Computed values

1. F-doped (21$\bar{3}$1) twin boundary in hcp Ru, dopant on Ru site, 3.21 dopant atoms/nm²: LAK + Landauer transport (remark: the same calculation in r2SCAN missed its lab check on pure metals' clean boundaries; the solute changed the boundary's structure; may not be converged) impurity-induced excess boundary resistance (resistance × area) 0.136 fΩ m², RA 0.914 fΩ m², average reflection probability R 58.1 %, areal Landauer conductance 0.6356 ×10¹⁵ S/m²
2. unmodified GaN (10$\bar{1}$0) surface, ordered monolayer of the phosphonic acid C11H25O3P (R-PO(OH)2 → RPO3H* + H*, R = undecyl, H* on a surface anion), packing density 4.06 molecules/nm², 2 per supercell: rev-vdW-DF2 (remark: this kind of calculation missed its lab check; such changes were mostly too negative; protons moved, so the layer isn't quite the equation's product) WF shift vs. uncoated substrate (flat-band vacuum-level step) 0.49 eV